Computed values

compound; space group; case; theory; remark; result
W2MoS5Te; P3m1; neutral S vacancy (site 3 of 5), 36-atom cell, from the pure elements; rVV10; -; formation energy 3.47 eV
RuSn2; I4/mcm; Os_Ru center, 1 in 8; r2SCAN; -; "lattice constant a 6.384 Å; lattice constant c 5.771 Å; mean distance from the doped site to its 10 nearest neighbours 2.812 Å; change in volume per atom 0.105 %"
Ir2AuSi2; I4/mmm; As substituting for Si, 1 in 18; r²SCAN+SOC; -; density of states within about 0.4 eV of the Fermi level 0.190 states/eV per atom
Hf4Pt3Au; Pm; Ni substituting for Au, 1 in 4; r²SCAN+rVV10; -; substitution energy 0.18 eV
SrHgSn; Cmc21; C_i^{0} center, 24-atom cell, from the pure elements; HSE06; doubtful: it includes the strain energy of another functional's geometry; formation energy 4.07 eV
MnFeSi2; P21; (100) facet, 8.9 Å film; PBEsol; -; net magnetic moment 0.52 μB per atom
SrCuSi3; I4mm; In_Si center (5-fold site), 1 in 27; PBEsol; -; substitution energy 0.59 eV
Fe2CoNi3; P-3m1; -; LDA; doubtful: it includes the strain energy of another functional's geometry; formation energy 0.03 eV per atom
Ta2Ru; I4/mmm; (001) facet, 9.7 Å film; r2SCAN; -; surface energy 3.86 J/m²
Sn7Si9; Cm; As_Si center (site 3 of 9), 1 in 27; PBEsol; -; computed gap between filled and empty levels 0.000 eV
SnGe9Si6; R3m; Va_Si^{0} center (site 4 of 6), 48-atom cell, from the pure elements; SevenNet-0 (machine-learned potential); doubtful: a label or description may not fit the structure that was computed; formation energy 0.45 eV
Sb2SeTe2; C2/m; two-dimensional (2D) nanosheet, 1 layer; r²SCAN+D3(BJ); -; electron affinity 4.48 eV
Ga2Al5As7; Cm; Va_Al^{0} center (site 2 of 5), 42-atom cell, from the pure elements; SOGGA; doubtful: it includes the strain energy of another functional's geometry; formation energy 3.93 eV
HfSnPtS6; P312; -; optB88-vdW; doubtful: it includes the strain energy of another functional's geometry; formation energy -0.93 eV per atom
Cd4ZnSTe4; R3m; -; vdW-DF2; doubtful: it includes the strain energy of another functional's geometry; formation energy -0.45 eV per atom
Ca2Au4Zn3Ga; C222; -; r²SCAN+rVV10; -; density of states within about 0.4 eV of the Fermi level 0.399 states/eV per atom
SrSeO4; P21/c; Sc substituting for Sr, 1 in 4; r²SCANh; -; "computed widest gap near the Fermi level 2.200 eV; computed gap between filled and empty levels 2.200 eV; net spin moment of the cell 1 μB; largest spin moment on one atom 0.361 μB"
Ta14WMo; P4/mmm; Va_Ta^{0} center (site 4 of 5), 32-atom cell, from the pure elements; PET-OMAD-S (machine-learned potential); -; formation energy 3.17 eV
Pt3In2; P63/mmc; Mg_In center (site 1 of 3), 1 in 16; r²SCAN+rVV10; -; density of states within about 0.4 eV of the Fermi level 0.244 states/eV per atom
MgTaPt2; -; (110)-oriented film, about 12 Å thick, with Zn for the outermost Mg; HISS; -; density of states within about 0.2 eV of the Fermi level 0.463 states/eV per atom
TaW3S2Se6; Pmm2; Te_Se center (site 1 of 3), 1 in 12; r²SCAN+rVV10; -; density of states within about 0.4 eV of the Fermi level 0.321 states/eV per atom
CeNi2As2; P4/nmm; (100) surface, 6.3 Å film; HSE06; -; computed band gap 0.00 eV
LiCaInF6; P3; -; GW (G0W0 from HSE06); -; computed band gap 8.72 eV
Ta4Rh3; P6/mmm; Va_Rh^{0} center, 28-atom cell, Rh-rich; r²SCAN+SOC; doubtful: it includes the strain energy of another functional's geometry; formation energy 3.30 eV